Calculated properties

amorphous SiO2 with 4.1 OH groups per square nanometer, reaction O-H* + O-PCl2* → (O)2PCl* + HCl (later ligand exchange; following O-H* + PCl3 → O-PCl2* + HCl; the grafted P is bonded to one O of the surface), cell cross-section 1.45 nm² parallel to the surface | transition-state theory on ωB97M-V//r2SCAN+rVV10 with a CCSD(T) cluster correction (remark: r2SCAN+rVV10 missed its lab check on barriers; one patch of a glass that a learned potential made) | log10(k/s⁻¹) at 100 °C: -7.3 | log10(k/s⁻¹) at 200 °C: -3.2 | log10(k/s⁻¹) at 300 °C: -0.5 | log10(k/s⁻¹) at 400 °C: 1.3